Calculated properties

(001)-oriented monoclinic HfO2 after surface hydroxylation (7.6 × 10¹⁴ OH/cm² in bridging sites), F atom (bonded to Mo; F-Mo 1.84 Å; one of 2 alike) of intact adsorbed MoF6, coverage 0.95 per nm²; r2SCAN ΔSCF on r2SCAN+rVV10 geometries (remark: not checked against measurements; at best metastable, as a reacted form is lower; less sure, as electrons probably drifted into a level that the hole pulls down); F 1s binding energy shift relative to F bonded to Mo in gas-phase MoF6: -2.91 eV; screening contribution to the F 1s binding energy shift with respect to F bound to Mo in gaseous MoF6: -1.49 eV
hydroxyl-covered β-Ga2O3(010) slab with 5.8 terminal and 5.8 bridging OH per nm² of surface, F atom (in F6Mo; bonded to Mo; one of 4 alike) of reacted MoF6 (split into F5MoO (with O from the slab, on Ga) and F (on Ga)), coverage 0.73 per nm²; PBEsol ΔSCF on r2SCAN+rVV10 geometries (remark: not checked against measurements; other products may be lower); F 1s binding energy shift relative to F bonded to Mo in gas-phase MoF6: -3.41 eV
pristine (101) facet of anatase TiO2, F atom (bonded to Ti of the surface; F-surface Ti 1.81 Å) of reacted NF3 (split into NO (with O from the slab, with no bond to the surface) and 3 × F (on Ti)), coverage 0.86 per nm²; r2SCAN ΔSCF on r2SCAN+rVV10 geometries (remark: not checked against measurements; other products may be lower); F 1s binding energy shift relative to F bonded to N in gas-phase NF3: -5.30 eV; initial-state component of the F 1s binding energy shift with respect to F bound to N in gaseous NF3: -2.87 eV; screening contribution to the F 1s binding energy shift with respect to F bound to N in gaseous NF3: -2.43 eV
clean Y2O3(111) (bixbyite, space group Ia-3), F atom (in C5HF6O2; bonded to C, and to Y of the surface) of reacted hexafluoroacetylacetone (enol) (split into C5HF6O2 (on Y) and H (on O)), coverage 0.52 per nm²; PBEsol ΔSCF on r2SCAN+rVV10 geometries (remark: not checked against measurements; other products may be lower); F 1s binding energy shift with respect to F bonded to C in Hhfac vapor, average of 3 like atoms: -0.91 eV
bare Ta(110), F atom (in F3Si; bonded to Si, and to Ta of the surface; one of 2 alike) of reacted SiF4 (split into F3Si (on Ta) and F (on Ta)), coverage 0.81 per nm²; PBEsol ΔSCF on r2SCAN+rVV10 geometries (remark: not checked against measurements; other products may be lower); F 1s binding energy shift relative to F bonded to Si in gas-phase SiF4 (work function of the adsorbate-free surface added): -3.78 eV
Ru(0001), with a quarter layer of O in hcp hollows (2×2), F atom (bonded to 3 Ru of the surface) of reacted SF4 (split into F3S (on Ru) and F (on Ru)), coverage 0.99 per nm²; RPBE ΔSCF on r2SCAN+rVV10 geometries (remark: not checked against measurements; other products may be lower); ΔE_B(F 1s) + Φ(adsorbate-free surface), relative to the average over 4 F bonded to S in gaseous SF4: -5.64 eV
bare wurtzite ZnO(10-10), F atom (bonded to Mo, and to Zn of the surface; one of 3 alike) of intact adsorbed MoF6, coverage 0.75 per nm²; PBEsol ΔSCF on r2SCAN+rVV10 geometries (remark: not checked against measurements; at best metastable, as a reacted form is lower; a bond of the surface opens); F 1s binding energy shift relative to F bonded to Mo in gas-phase MoF6: -3.41 eV
Si0.5Ge0.5(100) surface with OH bound to the Si atom and H to the Ge atom of each dimer, on alternating sides of the row, F atom (in F2N; bonded to N; accepting an H bond from O; one of 2 alike) of reacted NF3 (split into F2N (on Ge) and F (on Si)), coverage 0.82 per nm²; PBEsol ΔSCF on r2SCAN+rVV10 geometries (remark: not checked against measurements; one random arrangement of the alloy; other products may be lower; less sure, as electrons probably drifted into a level that the hole pulls down); F 1s binding energy shift relative to F bonded to N in gas-phase NF3: -4.43 eV
Ir(111) slab with a p(2×2) array of O adatoms in threefold fcc positions (¼ monolayer), F atom (in F2S; bonded to S; one of 2 alike) of reacted SF4 (split into F2OS (with O from the slab, on Ir) and 2 × F (on Ir)), coverage 0.98 per nm²; PBEsol ΔSCF on r2SCAN+rVV10 geometries (remark: not checked against measurements; other products may be lower); ΔE_B(F 1s) + Φ(adsorbate-free surface), relative to the average over 4 F bonded to S in gaseous SF4: -2.31 eV
bare monoclinic ZrO2(-111), F atom (bonded to W, and to Zr of the surface; one of 3 alike) of intact adsorbed WF6, coverage 0.75 per nm²; PBEsol ΔSCF on r2SCAN+rVV10 geometries (remark: not checked against measurements; at best metastable, as a reacted form is lower); F 1s binding energy shift relative to F bonded to W in gas-phase WF6: -2.48 eV
AlN(0001) with its top Al layer fully capped by NH2 and NH3 in a 3:1 ratio, F atom (no bond to the surface; accepting 2 H bonds from N) of reacted ClF3 (split into ClF2 (with no bond to the surface) and F (on H)), coverage 1.00 per nm²; PBEsol ΔSCF on r2SCAN+rVV10 geometries (remark: not checked against measurements; the slab has an unscreened polarization field; other products may be lower); F 1s BE shift from the 3-atom average of F bonded to Cl in gas-phase ClF3: -6.13 eV